- Mg2CuAlS4 in I-42m, no. 121: MACE-MPA-0 (machine-learned potential) mean atomic volume 20.9 Å³/atom
- LuTaSe4 in P2/c, at 2 GPa: HSE06 mean atomic volume 23.8 Å³/atom
- CH3SnNO in Pnma, no. 62: r2SCAN+D3(BJ) electron band mass 1.23 m0
- Al5GaP5As in P1: r²SCAN electron band mass 0.32 m0